Computed values

At the r2SCAN+D3(BJ) level, a neutral indium-site vacancy (V_In) (site 6 of 7) in trigonal GaIn₇Te₂Se₆ in P3m1 (48-atom cell) shows a mean radial shift ⟨Δr⟩ of the defect's first neighbours (negative if inward) of -0.752 angstrom and a displacement d_max of the most displaced host atom of 1.366 angstrom.
At the rVV10 level, a neutral O vacancy in NbOCl2Br in C2 (30-atom cell) (remark: doubtful: the result may have an error that comes from the set-up or the analysis) shows a mean radial shift ⟨Δr⟩ of the defect's first neighbours (negative if inward) of 0.340 angstrom.
At the r²SCAN level, a neutral beryllium antisite on the silicon site (Be_Si) in melilite-type Y₂Be₂SiO₇ (48-atom cell) shows a mean radial shift ⟨Δr⟩ of the defect's first neighbours (negative if inward) of -0.010 angstrom and a displacement d_max of the most displaced host atom of 0.049 angstrom.
According to r²SCAN, a neutral Yb vacancy in Ba2YbReO6 in Fm-3m (40-atom cell) has a mean radial shift ⟨Δr⟩ of the defect's first neighbours (negative if inward) of 0.089 angstrom and a displacement d_max of the most displaced host atom of 0.129 angstrom.
According to GGA-PBEsol, a neutral tellurium-site vacancy (V_Te) (site 2 of 3) in monoclinic Zn₈S₃Se₂Te₃ in Pm (32-atom cell) has a mean radial shift ⟨Δr⟩ of the defect's first neighbours (negative if inward) of -0.320 angstrom and a displacement d_max of the most displaced host atom of 0.707 angstrom.
At the r²SCAN level, a neutral magnesium-site vacancy (V_Mg) in tetragonal NiRh₅Mg₂B₂ in P4/mbm (40-atom cell) shows a mean radial shift ⟨Δr⟩ of the defect's first neighbours (negative if inward) of -0.013 angstrom and a displacement d_max of the most displaced host atom of 0.072 angstrom.
At the r²SCAN level, a neutral zinc-site vacancy (v_Zn) in cubic Zn₂V₃N in P4₁32 (24-atom cell) shows a mean radial shift ⟨Δr⟩ of the defect's first neighbours (negative if inward) of -0.027 angstrom and a displacement d_max of the most displaced host atom of 0.227 angstrom.
According to HSE06, a neutral aluminum-site vacancy (V_Al) in tetragonal Al₂S₂Se in I4₁md (40-atom cell) has a mean radial shift ⟨Δr⟩ of the defect's first neighbours (negative if inward) of -0.402 angstrom and a displacement d_max of the most displaced host atom of 1.061 angstrom.
According to HSE06, a neutral cadmium antisite on the zinc site (Cd_Zn) in tetragonal ordered Cd₀.₅Zn₀.₅Se in I4̄2d (32-atom cell) has a mean radial shift ⟨Δr⟩ of the defect's first neighbours (negative if inward) of 0.146 angstrom and a displacement d_max of the most displaced host atom of 0.148 angstrom.
According to r²SCAN, a neutral zinc antisite on the titanium site (Zn_Ti) (site 1 of 2) in tetragonal ZnPd₅Ti₄ in P4/mmm (40-atom cell) has a mean radial shift ⟨Δr⟩ of the defect's first neighbours (negative if inward) of -0.027 angstrom and a displacement d_max of the most displaced host atom of 0.066 angstrom.
According to GGA-PBEsol, a neutral V-on-Sr antisite in SrAgVO4 in P21/m (28-atom cell) has a mean radial shift ⟨Δr⟩ of the defect's first neighbours (negative if inward) of -0.350 angstrom and a displacement d_max of the most displaced host atom of 1.319 angstrom.
At the r²SCAN level, a neutral magnesium-site vacancy (V_Mg) (next to 12 Mg) in hexagonal SnGaMg₁₄ in P6̄m2 (32-atom cell) shows a mean radial shift ⟨Δr⟩ of the defect's first neighbours (negative if inward) of -0.033 angstrom and a displacement d_max of the most displaced host atom of 0.082 angstrom.
At the r²SCAN level, a neutral palladium-site vacancy (V_Pd) (site 4 of 5) in tetragonal AlPd₁₄Nb in P4/mmm (32-atom cell) shows a mean radial shift ⟨Δr⟩ of the defect's first neighbours (negative if inward) of -0.059 angstrom and a displacement d_max of the most displaced host atom of 0.095 angstrom.
According to r²SCAN, a neutral Se vacancy (3-fold site) in ScZr4Se8 in R-3m (26-atom cell) has a mean radial shift ⟨Δr⟩ of the defect's first neighbours (negative if inward) of -0.012 angstrom and a displacement d_max of the most displaced host atom of 0.022 angstrom.
At the r²SCAN level, a neutral ruthenium-site vacancy (V_Ru) (14-fold site) in orthorhombic Al₄CuRu₃ in Pmmm (32-atom cell) (remark: doubtful: the result may have an error that comes from the set-up or the analysis) shows a mean radial shift ⟨Δr⟩ of the defect's first neighbours (negative if inward) of -0.011 angstrom.
According to r²SCAN, a neutral nitrogen-site vacancy (v_N) (next to 5 Ti and 1 V) in monoclinic VTi₅C₃N₃ in Pm (24-atom cell) has a mean radial shift ⟨Δr⟩ of the defect's first neighbours (negative if inward) of 0.081 angstrom and a displacement d_max of the most displaced host atom of 0.098 angstrom.